Simulation summary

- Al$_{3}$N$_{4}$Y (No. 8), lithium dopant on an yttrium site, an ordered alloy: DD-RSH-CAM (remark: not converged with the cell's size) charge-state transition level (+/0) referenced to the VBM 1.67 eV, charge-state transition level (+/0) under the CBM 2.59 eV